Relaxed structures from a DFT study of RuCp2 adsorbed on Ru(0001), with a full layer of H in fcc hollows

They can include metastable forms and reference structures, such as a clean host or a free molecule. Learned potentials proposed many of the starting structures, and made any amorphous part.

A slab (C10H26Ru65), relaxed in r2SCAN+rVV10 with the first 32 atoms held:
101
Lattice="10.788 0 0 -5.394 9.3427 0 0 0 28" pbc="T T F"
Ru 0 1.557 5
Ru 2.697 1.557 5
Ru 5.394 1.557 5
Ru 8.091 1.557 5
Ru -1.349 3.893 5
Ru 1.349 3.893 5
Ru 4.045 3.893 5
Ru 6.743 3.893 5
Ru -2.697 6.229 5
Ru 0 6.229 5
Ru 2.697 6.229 5
Ru 5.394 6.229 5
Ru -4.045 8.564 5
Ru -1.349 8.564 5
Ru 1.349 8.564 5
Ru 4.045 8.564 5
Ru 1.349 0.779 7.126
Ru 4.045 0.779 7.126
Ru 6.743 0.779 7.126
Ru 9.44 0.779 7.126
Ru 0 3.114 7.126
Ru 2.697 3.114 7.126
Ru 5.394 3.114 7.126
Ru 8.091 3.114 7.126
Ru -1.349 5.45 7.126
Ru 1.349 5.45 7.126
Ru 4.045 5.45 7.126
Ru 6.743 5.45 7.126
Ru -2.697 7.786 7.126
Ru 0 7.786 7.126
Ru 2.697 7.786 7.126
Ru 5.394 7.786 7.126
Ru 0.005 1.554 9.233
Ru 2.702 1.554 9.232
Ru 5.399 1.554 9.232
Ru 8.096 1.554 9.233
Ru -1.343 3.89 9.232
Ru 1.353 3.89 9.232
Ru 4.05 3.89 9.231
Ru 6.747 3.89 9.232
Ru -2.692 6.226 9.232
Ru 0.006 6.226 9.232
Ru 2.702 6.226 9.232
Ru 5.399 6.226 9.232
Ru -4.04 8.562 9.231
Ru -1.343 8.561 9.232
Ru 1.353 8.562 9.232
Ru 4.05 8.562 9.232
Ru 1.357 0.774 11.338
Ru 4.054 0.772 11.337
Ru 6.751 0.774 11.339
Ru 9.446 0.775 11.338
Ru 0.008 3.11 11.338
Ru 2.704 3.111 11.337
Ru 5.403 3.111 11.335
Ru 8.099 3.108 11.337
Ru -1.339 5.446 11.337
Ru 1.357 5.445 11.339
Ru 4.054 5.443 11.337
Ru 6.749 5.446 11.336
Ru -2.689 7.782 11.338
Ru 0.008 7.782 11.337
Ru 2.704 7.783 11.336
Ru 5.404 7.782 11.334
H -1.339 2.33 12.375
H 1.361 2.329 12.375
H 4.05 2.324 12.363
H 6.752 2.33 12.375
H -2.68 4.668 12.365
H 0.011 4.667 12.375
H 2.707 4.664 12.377
H 5.402 4.67 12.371
H -4.033 6.999 12.373
H -1.339 7.001 12.374
H 1.357 7 12.372
H 4.057 7.001 12.356
H -5.383 9.341 12.37
H -2.686 9.336 12.376
H 0.01 9.338 12.376
H 2.708 9.335 12.377
H 4.572 3.249 14.422
H 6.994 4.437 14.417
H 2.907 6.537 14.434
H 5.329 7.729 14.376
C 5.136 3.546 15.294
C 6.418 4.176 15.291
C 3.499 6.815 15.292
C 4.781 7.445 15.262
Ru 4.967 5.504 16.245
C 6.803 4.398 16.647
C 5.211 7.639 16.61
C 4.731 3.375 16.652
C 3.138 6.617 16.66
H -4.65 8.095 16.919
H 3.808 2.925 16.986
H 7.723 4.856 16.977
H 2.225 6.165 17.014
C 5.761 3.903 17.489
C 4.195 7.128 17.474
H 5.754 3.922 18.568
H 4.22 7.128 18.553

A slab (C10H26Ru65), relaxed in r2SCAN+rVV10 with the first 32 atoms held:
101
Lattice="10.788 0 0 -5.394 9.3427 0 0 0 28" pbc="T T F"
Ru 0 1.557 5
Ru 2.697 1.557 5
Ru 5.394 1.557 5
Ru 8.091 1.557 5
Ru -1.349 3.893 5
Ru 1.349 3.893 5
Ru 4.045 3.893 5
Ru 6.743 3.893 5
Ru -2.697 6.229 5
Ru 0 6.229 5
Ru 2.697 6.229 5
Ru 5.394 6.229 5
Ru -4.045 8.564 5
Ru -1.349 8.564 5
Ru 1.349 8.564 5
Ru 4.045 8.564 5
Ru 1.349 0.779 7.126
Ru 4.045 0.779 7.126
Ru 6.743 0.779 7.126
Ru 9.44 0.779 7.126
Ru 0 3.114 7.126
Ru 2.697 3.114 7.126
Ru 5.394 3.114 7.126
Ru 8.091 3.114 7.126
Ru -1.349 5.45 7.126
Ru 1.349 5.45 7.126
Ru 4.045 5.45 7.126
Ru 6.743 5.45 7.126
Ru -2.697 7.786 7.126
Ru 0 7.786 7.126
Ru 2.697 7.786 7.126
Ru 5.394 7.786 7.126
Ru 0.005 1.555 9.234
Ru 2.702 1.554 9.234
Ru 5.399 1.555 9.232
Ru 8.096 1.555 9.232
Ru -1.344 3.89 9.231
Ru 1.354 3.89 9.234
Ru 4.051 3.89 9.231
Ru 6.747 3.891 9.232
Ru -2.693 6.225 9.232
Ru 0.005 6.226 9.232
Ru 2.703 6.226 9.232
Ru 5.4 6.225 9.231
Ru -4.04 8.561 9.231
Ru -1.344 8.561 9.232
Ru 1.354 8.561 9.233
Ru 4.051 8.562 9.232
Ru 1.357 0.774 11.334
Ru 4.054 0.774 11.337
Ru 6.75 0.775 11.337
Ru 9.447 0.774 11.337
Ru 0.008 3.11 11.336
Ru 2.705 3.11 11.336
Ru 5.4 3.11 11.338
Ru 8.101 3.11 11.338
Ru -1.34 5.445 11.338
Ru 1.356 5.446 11.338
Ru 4.053 5.445 11.338
Ru 6.75 5.445 11.338
Ru -2.69 7.782 11.338
Ru 0.008 7.782 11.337
Ru 2.705 7.781 11.337
Ru 5.402 7.782 11.338
H 1.358 2.332 12.351
H 4.061 2.327 12.37
H 6.753 2.332 12.374
H 9.442 2.327 12.37
H -2.685 4.664 12.376
H 0.012 4.676 12.371
H 2.705 4.674 12.37
H 5.402 4.664 12.375
H -4.035 7.006 12.376
H -1.34 7 12.373
H 1.359 7.001 12.374
H 4.058 7 12.374
H -2.674 9.33 12.367
H 0.011 9.337 12.375
H 2.707 9.337 12.374
H 5.393 9.328 12.367
H -3.901 9.136 14.917
C 1.411 0.869 14.966
H 9.984 1.21 14.952
H 3.55 1.537 14.994
C 0.195 1.62 14.99
C 2.502 1.793 15.011
C 0.533 3.008 15.039
C 1.959 3.115 15.053
H -0.166 3.831 15.054
H 2.526 4.033 15.079
Ru 1.308 2.013 16.818
H -3.884 9.002 18.538
C 1.409 0.733 18.578
H 9.978 1.033 18.577
H 3.534 1.44 18.624
C 0.18 1.46 18.599
C 2.481 1.676 18.623
C 0.492 2.853 18.657
C 1.914 2.987 18.672
H -0.221 3.662 18.686
H 2.464 3.914 18.714
